(10-11) OsPt₄ surface (R-3m, #166), film thickness 7.1 Å by r2SCAN meta-GGA (remark: doubtful: it includes the strain energy of another functional's geometry) -> surface energy γ 2.12 J/m2
Mg₂ZnO₃ (Immm, #71), As on the O site (As_{O}) (site 1 of 2), 16.7% As substitution by DFT (PBE) (remark: doubtful: the moment doesn't fit the electron count, so bands are partly filled on this k-mesh) -> net spin magnetization integrated over the cell 0.786 μB, highest spin moment of any atom 0.253 μB
GaScAl₂O₆ (Imm2, #44), F on the O site (F_{O}) (next to 2 Al and 1 Sc), 1 of 24 replaced by r2SCAN meta-GGA -> calculated largest energy gap near the Fermi level 3.347 eV, calculated E_gap (HOMO-LUMO) 0.000 eV
(100) CdMnS₂ surface (Pmn2₁, #31), film thickness 4.1 Å by DFT (PBEsol) -> valence band maximum below the vacuum level 5.11 eV
W3S4Se2 (P3m1), neutral Se-on-S antisite (site 4 of 4), 36-atom cell by PBE+D3(BJ) -> mean outward displacement of first-shell atoms from the defect site 0.029 angstrom, largest displacement magnitude among host-lattice atoms 0.032 angstrom
GaAlNAs (P2221) by DFT-LDA -> volume per atom 15.7 Å³ per atom
AlN, neutral native Al interstitial (Alᵢ), in the aluminum-rich limit, using a cell of 48 atoms by DFT (PBEsol) -> ΔE_f 9.35 eV
NiSi2 (Fm-3m), (111) surface, 18.7 Å film by DFT-LDA (remark: doubtful: it includes the strain energy of another functional's geometry) -> surface energy γ 1.30 J/m2
MgCd3Se2Te2 (P3m1), (11-20) surface, 6.8 Å film by DFT (PBEsol) -> EA 3.84 eV
(0001) β-Sn₃N₄ surface, film thickness 8.6 Å by DFT (PBEsol) -> EA 5.73 eV
(111) Al₃Ag surface (Pm-3m, #221), film thickness 7.0 Å by DFT (PBE) (remark: doubtful: it includes the strain energy of another functional's geometry) -> surface energy γ 0.55 J/m2
ordered Ta₀.₅Nb₀.₅C (R-3m, #166) by DFT (PBE) -> formation energy per atom -0.64 eV atom⁻¹